{"compound": "alpha-silicon nitride", "system": "Ti(Si), 6c site, 4-fold coordinated by nitrogen, average site–N distance 1.74 Å", "method": "r²SCAN", "remark": "the spin is unsure", "local magnetic moment on the Ti atom in charge state -3, within its PAW sphere [Bohr magnetons]": 0.73}